Formula & Symmetry & Functional & Result \\
\hline
KCuPu2Te4 (potassium copper plutonium telluride) & No. 63 & r2SCAN+rVV10 & mean Bader basin volume (K) 22.0 Å³; mean Bader basin volume (Cu) 16.4 Å³; mean Bader basin volume (Pu) 23.0 Å³; mean Bader basin volume (Te) 43.3 Å³ \\
LaZn2AsN & Cmcm & r2SCAN & mean Bader basin volume (La) 20.8 Å³; mean Bader basin volume (Zn) 13.3 Å³; mean Bader basin volume (As) 22.7 Å³; mean Bader basin volume (N) 15.6 Å³ \\
Mg3HfPd12 intermetallic & No. 123 & r2SCAN & mean Bader basin volume (Mg) 5.4 Å³; mean Bader basin volume (Hf) 12.2 Å³; mean Bader basin volume (Pd) 18.1 Å³ \\
Y6RhTe5 & C2/m & r2SCAN+rVV10 & mean Bader basin volume (Y) 17.0 Å³; mean Bader basin volume (Rh) 37.4 Å³; mean Bader basin volume (Te) 41.5 Å³ \\
Mg3Ag4Ge (magnesium silver germanide) & No. 139 & r2SCAN & mean Bader basin volume (Mg) 6.2 Å³; mean Bader basin volume (Ag) 25.5 Å³; mean Bader basin volume (Ge) 21.4 Å³ \\
CuZnRuO4 (copper zinc ruthenium oxide) & No. 74 & r2SCAN+U & mean Bader basin volume (Cu) 9.3 Å³; mean Bader basin volume (Zn) 10.8 Å³; mean Bader basin volume (Ru) 10.4 Å³; mean Bader basin volume (O) 11.5 Å³ \\
Fe2PdO5 & C2/c & r2SCAN+U & mean Bader basin volume (Fe) 7.8 Å³; mean Bader basin volume (Pd) 10.9 Å³; mean Bader basin volume (O) 11.7 Å³ \\
Ni2PtSi (nickel platinum silicide) & No. 140 & r2SCAN & mean Bader basin volume (Ni) 10.5 Å³; mean Bader basin volume (Pt) 17.5 Å³; mean Bader basin volume (Si) 9.3 Å³ \\
PbV6O11 (lead vanadium oxide) & No. 9 & r2SCAN+U & mean Bader basin volume (Pb) 19.6 Å³; mean Bader basin volume (V) 7.6 Å³; mean Bader basin volume (O) 11.6 Å³ \\
CrCo5Ga4 & P4/mmm & r2SCAN & mean Bader basin volume (Cr) 10.0 Å³; mean Bader basin volume (Co) 12.0 Å³; mean Bader basin volume (Ga) 11.5 Å³ \\
C7H13O8N & No. 1 & r2SCAN+rVV10 & mean Bader basin volume (C) 6.3 Å³; mean Bader basin volume (H) 4.1 Å³; mean Bader basin volume (O) 16.4 Å³; mean Bader basin volume (N) 10.0 Å³ \\
Ca2NiCuSn4 intermetallic & No. 38 & r2SCAN & mean Bader basin volume (Ca) 15.3 Å³; mean Bader basin volume (Ni) 18.0 Å³; mean Bader basin volume (Cu) 18.8 Å³; mean Bader basin volume (Sn) 30.0 Å³ \\
ScFeRhIr intermetallic & No. 216 & r2SCAN & mean Bader basin volume (Sc) 9.1 Å³; mean Bader basin volume (Fe) 11.1 Å³; mean Bader basin volume (Rh) 18.2 Å³; mean Bader basin volume (Ir) 21.5 Å³ \\
C8H18BrNO2SZn & No. 2 & r2SCAN+rVV10 & mean Bader basin volume (Br) 41.4 Å³ \\
Rb2YF5 (rubidium yttrium fluoride) & No. 62 & r2SCAN & mean Bader basin volume (Rb) 24.3 Å³; mean Bader basin volume (Y) 12.3 Å³; mean Bader basin volume (F) 16.2 Å³ \\
NiPd5 intermetallic & No. 189 & r2SCAN & mean Bader basin volume (Ni) 11.3 Å³; mean Bader basin volume (Pd) 15.1 Å³ \\
Zr2Ti4C3S3 & No. 15 & r2SCAN & mean Bader basin volume (Zr) 12.0 Å³; mean Bader basin volume (Ti) 9.0 Å³; mean Bader basin volume (C) 14.1 Å³; mean Bader basin volume (S) 20.0 Å³ \\
TaS2I2 & No. 2 & r2SCAN+rVV10 & mean Bader basin volume (Ta) 13.3 Å³; mean Bader basin volume (S) 24.2 Å³; mean Bader basin volume (I) 40.6 Å³ \\
Ba5ScS6 (barium scandium sulfide) & No. 12 & r2SCAN+rVV10 & mean Bader basin volume (Ba) 27.5 Å³; mean Bader basin volume (Sc) 11.8 Å³; mean Bader basin volume (S) 33.6 Å³ \\
Ag3(AsF6)I2 & C2/m & r2SCAN+rVV10 & mean Bader basin volume (Ag) 22.5 Å³; mean Bader basin volume (As) 5.1 Å³; mean Bader basin volume (I) 36.5 Å³; mean Bader basin volume (F) 14.1 Å³ \\
BaFe2OS2 & No. 59 & r2SCAN & mean Bader basin volume (Ba) 24.8 Å³; mean Bader basin volume (Fe) 12.9 Å³; mean Bader basin volume (O) 15.5 Å³; mean Bader basin volume (S) 27.9 Å³ \\
SrPb2MnBr8 & P2/m & r2SCAN+U+rVV10 & mean Bader basin volume (Sr) 19.8 Å³; mean Bader basin volume (Pb) 25.2 Å³; mean Bader basin volume (Mn) 12.5 Å³; mean Bader basin volume (Br) 39.6 Å³ \\
C6H16Ag2Br4N2 & No. 14 & r2SCAN+rVV10 & mean Bader basin volume (Ag) 22.4 Å³; mean Bader basin volume (C) 8.1 Å³; mean Bader basin volume (N) 10.1 Å³; mean Bader basin volume (H) 5.4 Å³; mean Bader basin volume (Br) 36.9 Å³ \\
Fr2TlMo3F12 (francium thallium molybdenum fluoride) & No. 166 & r2SCAN+U & mean Bader basin volume (Fr) 43.8 Å³; mean Bader basin volume (Tl) 28.9 Å³; mean Bader basin volume (Mo) 12.9 Å³; mean Bader basin volume (F) 16.1 Å³ \\